Formula, Case, Theory, Remark, Result
α-cristobalite SiO2(101) terminated by 4.9 non-geminal single silanol groups per nm², "reaction O-H* + V(NMe2)4 → O-V(NMe2)3* + HNMe2 (first ligand exchange), 1.63 nm² cell", r²SCAN+rVV10, -, Bader charge of the reacting O atom at the transition state -1.54 e; Bader charge of the reacting H atom at the transition state 0.58 e; Bader charge of the reacting V atom at the transition state 1.90 e; Bader charge of the reacting N atom at the transition state -1.19 e
amorphous Ga-Zn oxide (Ga:Zn = 1:1), nearest metal to an H on metal at an O vacancy holding two H (charge +2), r²SCAN ΔSCF, "not checked against measurements; a learned potential made the glass; without the cell's charged background, about 0.2 eV higher per unit of positive charge; some sites include a lasting rearrangement of the glass", "core-level Ga 2p binding-energy shift (relative to its element's mean in the defect-free film, mean over 7 sites where that is Ga) 0.42 eV; core-level Ga 2p binding-energy shift (relative to its element's mean in the defect-free film, lowest of 7 sites where that is Ga) 0.07 eV; core-level Ga 2p binding-energy shift (relative to its element's mean in the defect-free film, highest of 7 sites where that is Ga) 0.63 eV"